DFT results

When diffusion of the pair of substitutional As and a vacancy on Si sites along the (011) twin boundary in MnP-type NiSi is calculated with RPBE (remark: not checked against measurements), the E_seg relative to the same defect in bulk NiSi (negative = bound) is -0.23 eV.